Calculated properties

compound	case	method	remark	rising-edge energy at 0.25 Mb in the O K-edge absorption spectrum [eV]	centre of gravity of the oxygen K-edge X-ray absorption spectrum over 528–548 eV [eV]	position of the 1st of 2 absorption peaks at the O K edge [eV]	O K-edge XAS peak position (peak 2 of 2) [eV]
am-InGaZnO₄	O atom (neighbours Ga at 1.86 Å (which has 4 O), Ga at 1.90 Å (4 O), Ga at 2.00 Å (5 O)), defect-free, quenched sample 4, 1 eV broadening, energy scale calibrated to ZnO's measured peak	LAK with a full core hole on r2SCAN geometries	such values missed their lab check; a learned potential made the glass	532.65	538.89	535.3	537.3